{"formula": "the aqueous cleavage of the Si-Si bond of SiH3-SiH3 (a cluster model of silicon) by water", "case": "4 further explicit waters, in pure water, associative path", "xc": "DLPNO-CCSD(T)/CBS//B3LYP-D4 plus ωB97M-V/SMD solvation", "remark": "this method missed its lab check", "Gibbs energy barrier at 25 °C (largest rise from the reactants or any minimum reached first) [kJ/mol]": 143.1, "log10 of the Eyring rate per bond in s⁻¹ (25 °C, in pure water)": -12.3}
{"formula": "Si(OSiH3)(OH)2-OH + 2 HF reaction (aqueous, Si-O cleavage, SiO2 cluster model)", "case": "explicit solvation by 3 extra waters, 1 molar etchant in preassociated form, associative channel", "xc": "ωB97M-V/SMD//B3LYP-D4", "remark": "this method missed its lab check", "Gibbs energy barrier at 25 °C (largest rise from the reactants or any minimum reached first) [kJ/mol]": 57.1, "log10 of the Eyring rate per bond in s⁻¹ (25 °C, 1 mol/L of preassociated etchant)": 2.8}